Task: estimate the r²SCAN result for CuRh2SnZn4 in R3m.
Answer: formation energy from the elements -0.26 eV per atom

Task: estimate the r²SCAN result for Ag5Al2Fe3S10 in C2.
Answer: formation energy from the elements -0.61 eV per atom

Q: What does r²SCAN give for AgAl3Te5 in Cc?
A: The formation energy from the elements is -0.51 eV per atom.

Task: estimate the r²SCAN result for Mn4FeSb5 in C2221.
Answer: formation energy from the elements -0.15 eV per atom

Q: What does r²SCAN give for BCuV in Pnma (spin polarisation off)?
A: The formation energy from the elements is -0.25 eV per atom.

Task: estimate the r²SCAN result for AlCl2LiS in Cc.
Answer: formation energy from the elements -1.71 eV per atom

Q: What does optB86b-vdW give for S6Ti2Zr in P-31m?
A: The formation energy from the elements is -1.46 eV per atom.

Q: What does r²SCAN give for F6PtTc in C2/m?
A: The formation energy from the elements is -1.86 eV per atom.

Q: What does r2SCAN+U give for sodium iron double molybdate (NaFeMo2O8) in C2/m?
A: The formation energy from the elements is -1.95 eV per atom.

Task: estimate the r²SCAN result for Co3Fe2Th in P6/mmm.
Answer: formation energy from the elements -0.10 eV per atom

Q: What does r²SCAN give for FeO in P42/mmc?
A: The formation energy from the elements is -1.26 eV per atom.
Experimentally, FeO (wustite, NaCl type, Fm-3m) has a formation enthalpy of -266.5 kJ/mol (298 K).

Q: What does r2SCAN+rVV10 give for EuH2S2 in P21/m?
A: The formation energy from the elements is -1.05 eV per atom.

Task: estimate the r²SCAN result for AuTh2 in I4/mcm.
Answer: formation energy from the elements -0.46 eV per atom

Task: estimate the GGA-PBE result for CsI5Tl4 in C2/m.
Answer: formation energy from the elements -0.83 eV per atom

Q: What does r²SCAN give for Ga8NiZr2 in P4/mmm?
A: The formation energy from the elements is -0.45 eV per atom.

Q: What does r²SCAN give for lutetium orthoaluminate (LuAlO3) in P63cm?
A: The formation energy from the elements is -3.56 eV per atom.

Task: estimate the r²SCAN result for cubic Laves phase CaPt2.
Answer: formation energy from the elements -1.02 eV per atom

Task: estimate the r²SCAN result for BiFrO6RaTh in F-43m.
Answer: formation energy from the elements -2.42 eV per atom

Q: What does r²SCAN give for AgS6ScSn2 in C2/m?
A: The formation energy from the elements is -0.77 eV per atom.

Task: estimate the rev-vdW-DF2 result for rucklidgeite (Bi2PbTe4).
Answer: formation energy from the elements -0.28 eV per atom
In experiments on it, the formation enthalpy is -168.5 kJ/mol (298 K).

Q: What does r²SCAN give for Ni3Sb4Zr3 in I-43d?
A: The formation energy from the elements is -0.72 eV per atom.

Task: estimate the r2SCAN+rVV10 result for KMnO2 in P21/m.
Answer: formation energy from the elements -2.02 eV per atom

Q: What does GGA-PBE give for RbCu2TaSe4 in Ama2?
A: The formation energy from the elements is -0.76 eV per atom.

Q: What does r2SCAN+U give for copper(I) orthovanadate (Cu3VO4) in I-42m?
A: The formation energy from the elements is -1.28 eV per atom.

Q: What does r²SCAN give for CaCo2MnO6 in P-6c2?
A: The formation energy from the elements is -2.00 eV per atom.

Task: estimate the r²SCAN result for H4Na2Zn in I-4.
Answer: formation energy from the elements -0.17 eV per atom

Task: estimate the GGA-PBE result for AlGd6Sb2 in P-62m.
Answer: formation energy from the elements -0.70 eV per atom

Task: estimate the r²SCAN result for AlIrSi in P4/nmm.
Answer: formation energy from the elements -0.55 eV per atom

Task: estimate the r²SCAN result for HgNi3S2Sn in R-3m.
Answer: formation energy from the elements -0.36 eV per atom

Task: estimate the HSE result for BaGe2HfLi2O8 in P-3.
Answer: formation energy from the elements -2.49 eV per atom

Task: estimate the r2SCAN+U result for LiNiMnO4 in Imma.
Answer: formation energy from the elements -1.71 eV per atom

Task: estimate the r2SCAN+D4 result for BiClHg3Se4 in P63mc.
Answer: formation energy from the elements -0.40 eV per atom